Computed values

Ga6AlAs6Sb (space group R3m, rhombohedral) (biaxially strained by -1.5% in the (11-20) plane) was studied in PBEsol, where its volume equals 23 Å³ per atom.